DFT results

crystal  symmetry  method  volume [A^3/atom]
Cs$_2$Se$_4$S  #2  r2SCAN+rVV10  33.7
CaAg2Zn2  I4/mmm  DFT-r2SCAN  20.2
NiRb$_2$Br$_4$Cl$_2$  #139  r2SCAN+U+rVV10  27.6
Rb$_2$CsBAs$_2$  #15  r2SCAN+rVV10  35.4
SnBa$_2$GeSe$_5$  #36  r2SCAN+rVV10  29.6
intermetallic SrRhZnGa  #160  DFT-r2SCAN  22.2
aluminum monoxycarbide (Al$_2$CO)  #115  DFT-r2SCAN  11.1
Cs2Ba2NpO6  C2/m  r2SCAN+U  23.4